First-principles data

W2S2SeTe (space group P3m1), I substituting for Te (site 2 of 2), 1 in 6; r2SCAN+rVV10 (remark: doubtful); substitution energy: 0.75 eV
clausthalite (lead monoselenide), Ta-for-Pb substitution (TaPb), site fraction 1/16; MS-PBEl (remark: doubtful: it includes the strain energy of another functional's geometry); substitution energy: 2.65 eV
cubic SrYPb₆ (space group Fm3̄m, no. 225), Ga-for-Pb substitution (GaPb), site fraction 1/24; MACE-MPA-0 (machine-learned potential); substitution energy: 0.11 eV
rhombohedral MoNiAl₁₀ (space group R3̄, no. 148), Rh-for-Ni substitution (RhNi), site fraction 1/4; r2SCAN; substitution energy: -1.63 eV
SC16 gallium monoarsenide, Sc-for-Ga substitution (ScGa), site fraction 1/16; LDA (remark: doubtful: it includes the strain energy of another functional's geometry); substitution energy: -1.03 eV
cubic HfFeCo₄ (space group F4̄3m, no. 216), Ni-for-Co substitution (NiCo), site fraction 1/16; r2SCAN; substitution energy: -0.01 eV
tetragonal CaScTiPt₂ (space group I4̄m2, no. 119), Ta-for-Sc substitution (TaSc), site fraction 1/5; HSE06; substitution energy: 1.11 eV
tetragonal Ir₃PtGa₄ (space group P4/mmm, no. 123), Hg-for-Ga substitution (HgGa) (14-fold site), site fraction 1/16; PBEsol; substitution energy: 2.19 eV
Sn2Mo2S7Te (space group Cm), N substituting for S (site 4 of 5), 1 in 28; r2SCAN; substitution energy: 1.31 eV
CaGe2O5 (space group P-1), As substituting for O (site 1 of 5), 1 in 20; GAM (remark: doubtful: it includes the strain energy of another functional's geometry); substitution energy: 6.27 eV
triclinic Sc₅TeSe₅ (space group P1̄, no. 2), Cl-for-Se substitution (ClSe) (site 3 of 3), site fraction 1/15; PET-OMat-S (machine-learned potential); substitution energy: 0.15 eV
orthorhombic lanthanum titanium trioxide (space group Pnma, no. 62), Bi-for-Ti substitution (BiTi), site fraction 1/8; r2SCAN; substitution energy: 7.49 eV
A15 V₃Au (space group Pm3̄n, no. 223), Lu-for-Au substitution (Lu_Au), site fraction 1/8; HSE06; substitution energy: 2.44 eV
β-Al2TiO5 (space group Cmcm), Fe substituting for Ti, 1 in 6; r2SCAN+rVV10; substitution energy: 6.12 eV
FeAl6 (space group Cmcm), Si substituting for Al (site 1 of 3), 1 in 24; LDA (remark: doubtful: it includes the strain energy of another functional's geometry); substitution energy: 0.25 eV
monoclinic Sr₂HfTiO₆ (space group C2/m, no. 12), vanadium-for-Ti substitution, site fraction 1/4; PBEsol; substitution energy: 2.49 eV